Crystal; Symmetry; System; Functional; Remark; Highest-frequency Γ mode without LO–TO splitting [cm-1]
monoclinic Zr2PbGeS6Se2; Cm, monoclinic; under biaxial strain of +0.5% in the (100) plane; r2SCAN+D3(BJ); without LO-TO splitting; 533
cubic HfAuAgZn; F-43m, cubic; -; optB86b-vdW; without LO-TO splitting; 141
trigonal MgCd3Hg2S6; P3m1, trigonal; -; HSE06; without LO-TO splitting; 366
rhombohedral HfGeS2; R-3m, rhombohedral; -; HISS; without LO-TO splitting; 367